With r2SCAN+rVV10, we obtain for the 121Sb Mössbauer spectrum of La₆Sb₂PSe₃ [#12] an isomer shift against InSb (Sb) of 1.16 mm/s, a quadrupole coupling (Sb) of -0.62 mm/s, a field gradient Vzz (Sb) of 1.41 ×10²¹ V/m² and a field gradient's asymmetry (Sb) of 0.13.
Calculations on Cu₅In [#65] with r2SCAN yield a volume of 13.0 Å³/atom.
Calculations on Tb [P63/mmc] with r2SCAN yield a plasma frequency of 2.80 eV, a rms Fermi velocity of 3.15 ×10⁵ m/s, a resistivity times mean free path of 21.2 ×10⁻¹⁶ Ω m², a lowest plasma frequency of 1.49 eV, a highest plasma frequency of 3.27 eV and a resistivity times mean free path along best axis of 16.4 ×10⁻¹⁶ Ω m².
With r2SCAN+rVV10, we obtain for ordered TiTe₁.₅Se₀.₅ [#6] an elastic constant (C46) of 5.0 GPa.
With r2SCAN, we obtain for ordered Hf₀.₈₇₅Ti₀.₁₂₅O₂ [#1] an elastic constant (C44) of 89.2 GPa, an elastic constant (C55) of 103 GPa, an elastic constant (C66) of 137 GPa, an elastic constant (C14) of -8.0 GPa, an elastic constant (C15) of 10.2 GPa and an elastic constant (C16) of -2.6 GPa.
Calculations on Ni₄Au [#87] with r2SCAN yield a sizes of spin moments (with spin-orbit coupling, Ni) of 0.77 μB and a net spin moment (with spin-orbit coupling) of 2.87 μB per formula unit.
Calculations on Ba₃As₂S₈ [#166] with r2SCAN+rVV10 yield a bulk modulus of 43 GPa.
With r2SCAN shifted to the HSE06 gap, we obtain for GaMoSbO₆ [#102] a theoretical onset above band gap of 0.13 eV, an onset of direct absorption at 10 per μm of 2.07 eV, a direct absorption at 589 nm of 16 per μm and an efficiency of an ideal solar cell 0.5 μm thick by direct absorption of 20.0 %.
With r2SCAN+rVV10, we obtain for GeAs₃ [#166] a plasma frequency of 4.58 eV, a rms Fermi velocity of 8.70 ×10⁵ m/s, a resistivity times mean free path of 21.2 ×10⁻¹⁶ Ω m², a lowest plasma frequency of 4.43 eV, a highest plasma frequency of 4.87 eV and a resistivity times mean free path along best axis of 18.2 ×10⁻¹⁶ Ω m².
With r2SCAN, we obtain for CaNbF₇ [#11] a quadrupole coupling size (Nb) of 26.0 MHz and a highest NQR line (Nb) of 4.33 MHz.
Calculations on Sc₅Ni₄Ga [#123] with r2SCAN yield a states at the Fermi level per eV per atom of its element (Sc 3d) of 0.55, a states at the Fermi level per eV per atom of its element (Ni 3d) of 0.49, a states at the Fermi level per eV per atom of its element (Ga 4s) of 0.025 and a states at the Fermi level per eV per atom of its element (Ga 4p) of 0.27.
With r2SCAN, we obtain for SrAgF₆ [#166] a site moments (Ag) of 0.47 μB and a site moments (F) of 0.08 μB.
With r2SCAN, we obtain for TlCuNpS₃ [#63] an energy above hull of 0.0 meV/atom, a cohesive energy of 4.43 eV/atom and a density of 6.95 g/cm³.
Calculations on Ag6Zn3F14 [P3] with r2SCAN shifted to the HSE06 gap yield a refractive index at 589 nm (across c) of 0.41 and a refractive index at 589 nm (along c) of 1.63.
With r2SCAN, we obtain for Hf3Al2 [P42/mnm] a reflectance (450 nm) of 40 %, a reflectance (550 nm) of 45 %, a reflectance (633 nm) of 51 % and a reflectance (650 nm) of 53 %.
With r2SCAN, we obtain for BaSrGdSbO₆ [#2] an effective density of valence states at 300 K of 1.2e+20 per cm³, a distance to the next valence band of its spin of 0.01 eV and a distance to the valence top of the other spin of 0.03 eV.